Simulation summary

crystal; symmetry; functional; θD^el [K]
triclinic Ga2ZnSe2Te2; P1, No. 1; PET-MAD-S 1.6+D3(BJ) (machine-learned potential); 237.0
tetragonal InMo3; P4/mmm, No. 123; PBEsol; 359.4
Ba5Se4Te; I4/m; HSE06; 204.5
tetragonal TlGaSrS4; P4/nbm, No. 125; PBEsol; 233.0
rhombohedral ordered Mg0.25Zn0.75S0.5Te0.5; R3m, No. 160; PBEsol; 242.2
V4Pt; C2/m; PBEsol; 395.9
monoclinic MoTa5; C2/m, No. 12; PBEsol; 271.9
Zn3SeTe2; P63mc; PBEsol; 234.3
orthorhombic Cs2H4AsP; Imm2, No. 44; PET-OMat-S+D3(BJ) (machine-learned potential); 182.3
monoclinic Cd2BaK2O4; C2/m, No. 12; PBEsol; 270.2
Ru2AlGa; P4/mmm; PBEsol; 483.4
orthorhombic Y4SbS3; Cmmm, No. 65; HSE06; 369.0
rhombohedral Zr2CO; R3m, No. 160; PBEsol; 591.8
rhombohedral MgCaPH; R-3m, No. 166; PBEsol; 525.5
cubic VAlSr2O6; Fm-3m, No. 225; HSE06; 719.6
tetragonal Cu3Nb; P4/mmm, No. 123; PBEsol; 367.8
tetragonal NiPt2Zr; P4/mmm, No. 123; PBEsol; 361.3
Cs4ZnSb2; R-3m; PBEsol+SOC; 97.66
CdZn3SeTe3; R3m; N12; 214.7
tetragonal RhMoZrHf; P4mm, No. 99; PBEsol; 295.1
orthorhombic SnMgCa; Pnma, No. 62; PBEsol; 312.0
tetragonal AlInCuLiTe4; I-4, No. 82; PET-MAD-S 1.6+D3(BJ) (machine-learned potential); 193.6
Sr4ZnCuO6; C2/m; PBEsol; 428.4
rhombohedral Sc2GeTe; R-3m, No. 166; PET-OMat-S (machine-learned potential); 312.4